tetragonal YAlV$_2$O$_8$ (I$\bar{4}$, #82) by DFT (PBEsol) (remark: without LO-TO splitting) → top zone-centre optical mode 835 1/cm